Simulation summary

[PBEsol] quartz (silica) (P3221), (0001) slab, 7.3 Å slab: ionization potential = 8.50 eV; vs expt.: SiO2 (amorphous): ionisation energy 9.4 eV
[PBEsol] Cd5SeTe4(010) slab (R3m), 9.1 Å slab: surface energy = 0.27 J/m²
[LDA] InGaPSb (R3m), (11-20) surface, 6.4 Å film: calculated lowest direct bandgap = 0.281 eV
[PBE] GeBiSbSe4, P dopant on a Se site (P_Se) (next to 3 Bi and 3 Sb) in a sheet, site fraction 1/16 (remark: doubtful: the moment doesn't fit the electron count, so bands are partly filled on this k-mesh): calculated HOMO-LUMO energy gap ΔEHL = 0.000 eV
[PBE] β-TaNO(001) slab, 10.3 Å slab: surface energy = 1.60 J/m²
[HSE06@PBE] hexagonal potassium antimonide(0001) slab, 5.3 Å slab: calculated Eg = 0.98 eV; vs expt.: K3Sb (hexagonal, Na3As type, P63/mmc): band gap 1.1 eV (n-type)
[HSE06@PBE] zinc-blende CdTe (F-43m), (110) surface, 9.1 Å film: calculated lowest direct bandgap = 2.216 eV; vs expt.: bulk CdTe (zinc blende, F-43m): band gap 1.5 eV
[rSCAN] D023 ZrAl3 (I4/mmm): electronic density of states near the Fermi level (within about 0.4 eV) = 0.251 states/eV per atom
[HSE06@PBE] BeZnO2(11-20) slab (P3m1), 8.9 Å slab: calculated Eg = 4.19 eV
[optB88-vdW] hafnium titanate (HfTiO4) (P21/m), (010) slab, 3.8 Å slab (remark: doubtful: it includes the strain energy of another functional's geometry): surface energy = 0.57 J/m²
[LDA] CaSiGe (R3m), Sb substituting for Ge, 25% Sb: electronic density of states near the Fermi level (within about 0.4 eV) = 0.348 states/eV per atom
[PBEsol] WNbSi4, thin (001)-oriented layer, approximately 12 Å thick, with Ge on the outermost Si sites: work function = 4.31 eV
[r2SCAN] YIn2Ga9N12 (P1): me* = 0.16 m₀
[PBEsol] sodium selenate (Na2SeO4) (Fddd), neutral Na-on-Se antisite defect (Na_Se), 28-atom supercell: total magnetic moment per cell = 5 μB, maximum site-projected spin moment = 1.027 μB
[TPSS] RuRh (R-3m), neutral Rh vacancy defect (Vac_Rh), 32-atom supercell: electronic density of states near the Fermi level (within about 0.4 eV) = 1.211 states/eV per atom
[LDA] Ge3Si (P63mc) (remark: doubtful: it includes the strain energy of another functional's geometry): E_f = 0.02 eV/atom